Computed values

At the HSE06 hybrid DFT level, orthorhombic CaGa<sub>2</sub>O<sub>4</sub> (Cmcm, orthorhombic) shows a calculated E<sub>g</sub>^dir of 4.33 eV and a calculated band gap in the presence of spin-orbit coupling of 4.33 eV.

According to HSE06 hybrid DFT, tetragonal MgAl<sub>2</sub>Te<sub>4</sub> (P-42m, tetragonal) has a calculated E<sub>g</sub>^dir of 2.38 eV.

At the HSEsol level, AgMgGaSe3 (Cm) shows a calculated E<sub>g</sub>^dir of 1.26 eV, a calculated band gap in the presence of spin-orbit coupling of 1.20 eV, a density ρ of 4.90 g/cm3 and a formation energy with respect to competing phases of 36 meV per atom.

According to HSE06 hybrid DFT, tetragonal ZnGa<sub>2</sub>GeAs<sub>4</sub> (I-4, tetragonal) has a calculated E<sub>g</sub>^dir of 0.95 eV.

According to HSE06 hybrid DFT, HgCd3Sb3As2P3 (P21) has a calculated E<sub>g</sub>^dir of 1.15 eV, a density ρ of 5.53 g/cm3 and a formation energy with respect to competing phases of 70 meV per atom.

According to HSE06 hybrid DFT, Hf3O3N2 (R-3m) has a calculated E<sub>g</sub>^dir of 4.07 eV, a density ρ of 11.05 g/cm3 and a formation energy with respect to competing phases of 215 meV per atom.

According to HSE06 hybrid DFT, cubic ThCoBi (F-43m, cubic) has a calculated E<sub>g</sub>^dir of 1.63 eV.

At the HSE06 hybrid DFT level, Li4Ni3Ti2O9 (C2/m) shows a calculated E<sub>g</sub>^dir of 3.78 eV.